First-principles data

RbKFe4S6 [Amm2] by r2SCAN → distance between the nearest iron and sulfur atoms 2.21 angstrom, distance between the nearest potassium and sulfur atoms 3.48 angstrom, distance between the nearest rubidium and sulfur atoms 3.50 angstrom
InAu2Mg7 [No. 139] by r2SCAN → g(EF) 0.33 per eV per atom